formula & symmetry & method & volume [Å³/atom] \\
\hline
NbMoN₂ & P6̄m2 & PBE & 10.5 \\
Al₂NP & Cm & PBEsol & 14.7 \\